At the DFT (r2SCAN) level, BaIrIn3 (space group I4mm) shows a mean atoms-in-molecules (AIM) basin volume for Ba of 27.5 Å³, a mean atoms-in-molecules (AIM) basin volume for Ir of 29.3 Å³ and a mean atoms-in-molecules (AIM) basin volume for In of 25.9 Å³.
At the DFT (r2SCAN) level, Ca2Ni3PdSn4 (space group P-4m2) shows a mean atoms-in-molecules (AIM) basin volume for Ca of 14.5 Å³, a mean atoms-in-molecules (AIM) basin volume for Ni of 18.0 Å³, a mean atoms-in-molecules (AIM) basin volume for Pd of 22.4 Å³ and a mean atoms-in-molecules (AIM) basin volume for Sn of 24.3 Å³.
According to r2SCAN+rVV10, Sr2YZrAs4 (space group P2/m) has a mean atoms-in-molecules (AIM) basin volume for Sr of 19.2 Å³, a mean atoms-in-molecules (AIM) basin volume for Y of 15.6 Å³, a mean atoms-in-molecules (AIM) basin volume for Zr of 15.0 Å³ and a mean atoms-in-molecules (AIM) basin volume for As of 34.9 Å³.
According to r2SCAN+rVV10, KIn5I6 (space group C2/m) has a mean atoms-in-molecules (AIM) basin volume for K of 22.4 Å³, a mean atoms-in-molecules (AIM) basin volume for In of 32.4 Å³ and a mean atoms-in-molecules (AIM) basin volume for I of 51.8 Å³.
At the DFT (r2SCAN) level, Li2NiPdCd2In2 (space group P-4m2) shows a mean atoms-in-molecules (AIM) basin volume for Li of 3.4 Å³, a mean atoms-in-molecules (AIM) basin volume for Ni of 16.6 Å³, a mean atoms-in-molecules (AIM) basin volume for Pd of 21.8 Å³, a mean atoms-in-molecules (AIM) basin volume for Cd of 20.9 Å³ and a mean atoms-in-molecules (AIM) basin volume for In of 22.5 Å³.
According to r2SCAN+rVV10, C3H12GaP (space group P2_1/m) has a mean atoms-in-molecules (AIM) basin volume for Ga of 17.5 Å³, a mean atoms-in-molecules (AIM) basin volume for C of 12.7 Å³, a mean atoms-in-molecules (AIM) basin volume for P of 12.6 Å³ and a mean atoms-in-molecules (AIM) basin volume for H of 8.1 Å³.
According to r2SCAN+rVV10, C6H4HgN4S2 (space group C2/c) has a mean atoms-in-molecules (AIM) basin volume for Hg of 20.2 Å³, a mean atoms-in-molecules (AIM) basin volume for C of 9.9 Å³, a mean atoms-in-molecules (AIM) basin volume for N of 16.4 Å³, a mean atoms-in-molecules (AIM) basin volume for H of 6.1 Å³ and a mean atoms-in-molecules (AIM) basin volume for S of 27.6 Å³.
At the DFT (r2SCAN) level, Y3Pt2AuIn3 (space group P-62m) shows a mean atoms-in-molecules (AIM) basin volume for Y of 15.4 Å³, a mean atoms-in-molecules (AIM) basin volume for Pt of 29.2 Å³, a mean atoms-in-molecules (AIM) basin volume for Au of 25.9 Å³ and a mean atoms-in-molecules (AIM) basin volume for In of 22.4 Å³.
According to DFT (r2SCAN), Sc8CAs3Te4 (space group R-3m) has a mean atoms-in-molecules (AIM) basin volume for Sc of 11.5 Å³, a mean atoms-in-molecules (AIM) basin volume for C of 21.9 Å³, a mean atoms-in-molecules (AIM) basin volume for As of 30.4 Å³ and a mean atoms-in-molecules (AIM) basin volume for Te of 36.1 Å³.
According to DFT (r2SCAN), TiMnRh2 (space group P4/mmm) has a mean atoms-in-molecules (AIM) basin volume for Ti of 9.0 Å³, a mean atoms-in-molecules (AIM) basin volume for Mn of 11.2 Å³ and a mean atoms-in-molecules (AIM) basin volume for Rh of 18.9 Å³.
At the r2SCAN+rVV10 level, BiPtTe (space group P3m1) shows a mean atoms-in-molecules (AIM) basin volume for Bi of 26.5 Å³, a mean atoms-in-molecules (AIM) basin volume for Pt of 22.8 Å³ and a mean atoms-in-molecules (AIM) basin volume for Te of 28.1 Å³.
At the DFT (r2SCAN) level, La6CuZn5 (space group Immm) shows a mean atoms-in-molecules (AIM) basin volume for La of 25.5 Å³, a mean atoms-in-molecules (AIM) basin volume for Cu of 26.0 Å³ and a mean atoms-in-molecules (AIM) basin volume for Zn of 26.8 Å³.
At the r2SCAN+rVV10 level, CrSnTe4 (space group Imma) shows a mean atoms-in-molecules (AIM) basin volume for Cr of 12.0 Å³, a mean atoms-in-molecules (AIM) basin volume for Sn of 21.1 Å³ and a mean atoms-in-molecules (AIM) basin volume for Te of 36.9 Å³.
According to r2SCAN+rVV10, Na2Sc2HfSe6 (space group C2/m) has a mean atoms-in-molecules (AIM) basin volume for Na of 9.4 Å³, a mean atoms-in-molecules (AIM) basin volume for Sc of 10.6 Å³, a mean atoms-in-molecules (AIM) basin volume for Hf of 13.1 Å³ and a mean atoms-in-molecules (AIM) basin volume for Se of 35.5 Å³.
According to DFT (r2SCAN), HfIr3Zn2 (space group Cmmm) has a mean atoms-in-molecules (AIM) basin volume for Hf of 11.2 Å³, a mean atoms-in-molecules (AIM) basin volume for Ir of 19.0 Å³ and a mean atoms-in-molecules (AIM) basin volume for Zn of 10.1 Å³.
According to r2SCAN+rVV10, C26H39Cl2N2O4Sc (space group C2) has a mean atoms-in-molecules (AIM) basin volume for N of 13.1 Å³, a mean atoms-in-molecules (AIM) basin volume for H of 6.5 Å³, a mean atoms-in-molecules (AIM) basin volume for Sc of 9.5 Å³, a mean atoms-in-molecules (AIM) basin volume for C of 8.6 Å³, a mean atoms-in-molecules (AIM) basin volume for O of 13.4 Å³ and a mean atoms-in-molecules (AIM) basin volume for Cl of 34.1 Å³.